DFT results

DFT-r2SCAN gives CuMgScSe3 in P21/m an elastic constant C44 of 13.2 GPa, an elastic constant C55 of 32.0 GPa, an elastic constant C66 of 4.8 GPa, an elastic constant C15 of -1.8 GPa, an elastic constant C25 of -0.9 GPa and an elastic constant C35 of 0.3 GPa.

r²SCAN+rVV10 gives C14H12N2O4Pb in P-1 an elastic constant C11 of 20.8 GPa, an elastic constant C12 of 7.7 GPa, an elastic constant C13 of 7.0 GPa, an elastic constant C22 of 53.5 GPa, an elastic constant C23 of 12.9 GPa and an elastic constant C33 of 35.1 GPa.